Calculated properties

| formula | theory | number of nuclear memory qubits per defect | T$_2$* [µs] | Hahn-echo T2 [ms] |
|---|---|---|---|---|
| neutral OV center in 3C-SiC with 3% ¹³C and 1% ²⁹Si under (−1, −1, 0)% strain | PBE (216 sites) and PyCCE | 0.483 | 1.25 | 1.30 |